Simulation summary

At the DFT (PBEsol) level, Cd2ZnC10N4O8H14Cl4 (P-1) shows a bulk modulus of 20 GPa.
According to PET-OMat-S (machine-learned potential), ZrTaGaC (P-6m2) has a bulk modulus of 149 GPa.